Computed values

Q: What does r2SCAN+rVV10 give for SbO(PO4) [C2/c, no. 15]?
A: The K0 is 101 GPa.

Task: estimate the DFT (r2SCAN) result for HfSi2N4 [Cc, no. 9].
Answer: cell volume per atom 12.2 Å³ per atom

Q: What does DFT (r2SCAN) give for the (310) surface of Fe5BeB2 [I4/mcm]?
A: The γ_surf is 2.85 J/m^2.

Task: estimate the r2SCAN+U result for InVO3 [C2, no. 5].
Answer: crystal density 6.04 g/cc and formation energy with respect to competing phases 29 meV/atom